Simulation summary

At the r²SCAN level, a neutral vacancy on the cesium sublattice (VCs) (site 1 of 2) in Ni3CdCs4F12 (R-3m, no. 166) (supercell of 40 atoms) shows a net spin magnetization integrated over the cell of 13 Bohr magnetons and a maximum local spin moment of 1.942 Bohr magnetons.

According to PET-OMAD-S (machine-learned potential), Cu5Pd6Ta (Cmmm, no. 65) (remark: without LO-TO splitting) has a top zone-centre optical mode of 223 cm⁻¹.

According to r²SCAN, In3Se3S (R-3m, no. 166) has a V/N of 26.8 Å^3/atom.

At the vdW-DF level, a gold substitutional on iridium (AuIr) (site 1 of 2) in Ir2Ru3 (P-6m2, no. 187) (doped with 25% gold) shows a density of states within about 0.4 eV of the Fermi energy of 0.975 states/eV per atom.